Calculated properties

octafluorocyclobutane adsorbed on bare Cu2O(111), molecular adsorbate, areal density 0.81 nm⁻² / r²SCAN+rVV10 (remark: the surface is metastable, as it has a lower form) / deformation energy of the substrate: 0.02 eV / adsorbate contribution to the deformation energy: 0.01 eV / interaction energy of the strained adsorbate and surface in the distortion/interaction analysis: -0.54 eV / nonlocal dispersion contribution to the adsorption energy: -0.37 eV
gas-phase dipolar dissociation e⁻ + Si(SiCl3) → Si⁺ + SiCl3⁻ + e⁻ / PBE0-D3(BJ)//ωB97X-D3(BJ) (remark: not checked against measurements) / thermochemical threshold at 0 K: 8.20 eV